DFT results

* an O vacancy with added Cl near the interface of amorphous HfO2 on amorphous InGaZnO4, 0.0 Å into the amorphous HfO2 from interface 1: HSE06 (remark: one site in one model; includes a wider rearrangement of the stack; a lower structure may be missing; not checked against measurements) passivation reaction energy (negative if exothermic) exchanging atoms with Cl2 molecules (Fermi level at mid-gap of amorphous InGaZnO4) -0.92 eV, passivation reaction energy (negative if exothermic) from HCl, releasing 1/2 H2 (Fermi level at mid-gap of amorphous InGaZnO4) 0.06 eV